Computed values

Calculations on interstitial H in amorphous In-Ga-Mg oxide (In:Ga:Mg = 1:1:1) (18 sampled sites that can trap electrons, Fermi level at the conduction band minimum) with DD-PBE0 (remark: a learned potential made the glass; not checked against measurements) yield a percentage of sites whose stable charge state is -1 of 78 % and a percentage of sites whose stable charge state is +1 of 22 %.